Calculated properties

Task: estimate the DFT-PBEsol result for Al2InN3 (I-4m2) (remark: without LO-TO splitting).
Answer: ω_max(Γ) 714 cm⁻¹

Task: estimate the hybrid DFT (HSE06) result for YOCl (P4/nmm) (on the lattice of CeOCl).
Answer: calculated min. direct gap 6.382 eV